Relaxed structures from a DFT study of the aqueous cleavage of the Si-O bond of SiF3-OTi(OH)3 (a cluster model of a silicate of Ti) by water; 3 further explicit waters

They can include metastable forms and fragments. Learned potentials proposed many of the starting structures.

The reactants' complex (3 F, 11 H, 8 O, 1 Si and 1 Ti atoms, singlet), relaxed in B3LYP-D4 in a continuum of water:
24
pbc="F F F"
O -2.169 0.984 -1.232
Ti -1.023 -0.72 -0.748
O -2.353 -1.764 -1.54
O 0.286 -0.556 -1.752
O -0.721 0.241 0.926
Si 0.161 1.144 1.842
F 1.302 1.959 1.078
F -0.672 2.253 2.633
F 0.936 0.336 2.983
O -1.222 3.405 -0.73
O 1.949 -2.173 1.41
O -0.455 -2.401 0.396
O 2.765 -0.507 -0.57
H -2.564 1.015 -2.117
H -2.223 -2.151 -2.419
H -0.256 3.496 -0.747
H -1.795 1.894 -1.04
H -1.495 3.776 0.125
H 1.929 -1.67 2.239
H 2.345 -1.559 0.738
H 0.458 -2.348 0.829
H -0.503 -3.257 -0.059
H 3.409 -0.9 -1.177
H 1.91 -0.498 -1.068

The products' complex (3 F, 11 H, 8 O, 1 Si and 1 Ti atoms, singlet), relaxed in B3LYP-D4 in a continuum of water:
24
pbc="F F F"
O 0.596 -2.506 -0.465
Ti -0.731 -1.17 -1.424
O -1.834 -1.299 0.06
O 1.101 -0.119 -1.616
O -1.461 0.669 -2.045
Si 1.081 0.398 2.106
F 1.169 2.057 2.42
F 1.645 0.089 3.611
F 1.056 -1.316 1.837
O -1.352 2.338 -0.064
O -0.556 0.517 1.827
O -1.214 -2.104 -2.678
O 2.141 0.524 0.803
H 0.869 -2.165 0.424
H -2.553 -1.94 0.169
H -0.657 3.006 -0.17
H 1.409 -2.753 -0.936
H -1.049 1.758 0.679
H -1.008 -0.267 1.45
H 1.561 0.1 -0.756
H -2.345 0.684 -2.445
H -1.441 1.379 -1.315
H 1.09 0.698 -2.142
H 2.483 1.421 0.672

An intermediate (3 F, 11 H, 8 O, 1 Si and 1 Ti atoms, singlet), relaxed in B3LYP-D4 in a continuum of water:
24
pbc="F F F"
O -1.578 1.272 1.265
Ti -0.023 1.616 -0.092
O -0.48 3.377 -0.203
O 1.284 1.318 1.081
O -0.595 0.153 -0.987
Si -0.191 -1.334 -1.589
F 0.953 -0.614 -2.692
F -1.317 -2.123 -0.566
F -1.019 -1.885 -2.884
O -1.441 -1.253 1.983
O 1.391 -1.256 1.773
O 1.263 1.853 -1.777
O 1.03 -2.235 -0.891
H -1.649 1.878 2.02
H -1.095 3.757 -0.852
H 2.137 2.261 -1.664
H -1.602 0.334 1.626
H -1.515 -1.685 1.103
H 1.375 -1.695 0.895
H 0.461 -1.327 2.075
H -2.1 -1.677 2.554
H 1.382 0.997 -2.252
H 1.899 -2.097 -1.299
H 1.432 0.364 1.374

An intermediate (3 F, 11 H, 8 O, 1 Si and 1 Ti atoms, singlet), relaxed in B3LYP-D4 in a continuum of water:
24
pbc="F F F"
O 0.412 -2.862 -0.612
Ti 0.661 -1.042 -0.721
O 2.729 -1.431 -0.074
O 1.256 -0.892 -2.441
O -1.022 -0.428 -0.855
Si -2.425 0.289 -0.349
F -2.888 0.673 -1.938
F -3.756 -0.654 -0.2
F -2.059 -0.079 1.309
O 1.437 0.939 -0.305
O 0.415 -0.946 1.445
O -2.455 1.903 0.101
O -0.014 2.57 1.181
H 0.018 -3.267 0.177
H 2.86 -2.204 0.499
H 2.164 -1.114 -2.701
H 1.645 1.445 -1.107
H 0.899 1.551 0.285
H 3.179 -0.688 0.36
H -0.486 -0.582 1.622
H -2.669 2.506 -0.627
H -0.006 2.325 2.119
H 1.044 -0.411 1.955
H -0.938 2.4 0.877

An intermediate (3 F, 11 H, 8 O, 1 Si and 1 Ti atoms, singlet), relaxed in B3LYP-D4 in a continuum of water:
24
pbc="F F F"
O 0.445 -0.67 2.079
Ti 1.035 1.038 1.013
O 1.864 2.233 -0.577
O 2.766 0.896 1.69
O -0.125 0.368 -0.509
Si 0.41 -0.836 -1.678
F 1.831 -0.834 -0.832
F 1.07 -1.978 -2.725
F 0.244 0.225 -2.909
O -1.823 -1.693 1.273
O -2.651 1.15 -0.518
O 0.172 2.17 1.829
O -0.885 -1.81 -1.296
H 1.1 -1.383 2.143
H 2.517 2.906 -0.322
H 1.234 2.674 -1.171
H -0.435 -1.097 1.825
H -2.017 -2.58 1.614
H -3.141 0.498 0.008
H 3.04 1.413 2.463
H -1.078 0.669 -0.55
H -3.061 1.112 -1.397
H -0.928 -2.652 -1.774
H -1.585 -1.82 0.323

The products' complex (3 F, 11 H, 8 O, 1 Si and 1 Ti atoms, singlet), relaxed in B3LYP-D4 in a continuum of water:
24
pbc="F F F"
O -0.132 -1.86 0.604
Ti -1.005 -1.229 -1.287
O -2.577 -2.077 -0.964
O 0.792 -0.013 -1.257
O -1.725 0.297 0.095
Si 1.269 1.483 1.997
F 0.488 0.003 2.382
F 1.67 1.636 3.574
F 2.047 2.952 1.659
O -0.067 -2.603 -2.052
O -0.204 2.051 1.44
O -1.478 -0.226 -2.751
O 2.264 0.631 0.95
H 0.657 -2.416 0.508
H -3.188 -1.947 -0.221
H -0.831 0.166 -3.359
H 0.089 -1.183 1.288
H 0.785 -2.476 -2.498
H -0.182 2.95 1.078
H 1.346 0.109 -0.445
H -1.157 0.979 0.545
H -2.541 0.743 -0.178
H 0.713 0.866 -1.661
H 2.969 1.165 0.553

The reactants' complex (3 F, 11 H, 8 O, 1 Si and 1 Ti atoms, singlet), relaxed in B3LYP-D4 in a continuum of water:
24
pbc="F F F"
O -0.18 -2.523 0.689
Ti 0.914 -0.916 -0.557
O 0.769 0.009 1.438
O 0.726 -2.061 -1.991
O -0.9 -0.216 -0.647
Si -2.383 -0.298 -0.162
F -2.581 -0.492 1.41
F -3.209 -1.497 -0.822
F -3.224 1.01 -0.526
O 1.591 0.631 -1.354
O 2.467 -1.637 0.093
O -0.692 2.221 1.392
O 0.181 2.946 -1.079
H -0.111 -2.344 1.64
H 1.614 0.178 1.881
H -0.04 -1.986 -2.582
H 0.699 2.117 -1.247
H 2.552 0.751 -1.415
H -0.522 2.943 -1.746
H 0.187 -3.414 0.569
H -0.43 2.578 0.504
H 0.243 0.861 1.483
H 2.774 -1.769 1.002
H -0.446 2.907 2.03
